DFT (PBEsol) gives Zn2HgMgS4 (R3m) a frequency of the lowest Γ-point optical mode (negative values denote imaginary frequencies) of 30.75 1/cm.

PET-OMAD-S (machine-learned potential) gives ScNb2B4 (Immm) a frequency of the lowest Γ-point optical mode (negative values denote imaginary frequencies) of 170.0 1/cm.